According to HSE06, a •C≡Si3 center with F added close to the interface of Al2O3 with (0001)-oriented 4H-SiC (1.0 Å deep in 4H-SiC, interface 2, C-face (000-1) 4H-SiC/Al2O3) (remark: one site in one model; the site was built around H, so may be tight; a lower structure may be missing; includes a wider rearrangement of the stack; not checked against measurements) has a binding energy (positive if bound) relative to interstitial F 4.8 Å into the 4H-SiC (Fermi level at mid-gap of 4H-SiC) of 5.14 eV and a binding energy (positive if bound) relative to interstitial F 4.8 Å into the 4H-SiC (Fermi level at the CBM of 4H-SiC) of 5.14 eV.